* Al2 Ca1 (Fd3̄m), 0.2 at.% excess Al: RPBE + dilute-defect thermodynamics (remark: the same calculation in r2SCAN missed its lab check on diffusion in compounds; a lower path may exist) Arrhenius activation energy of diffusion by Ca interstitials at 300 °C, including defect formation and migration 5.73 eV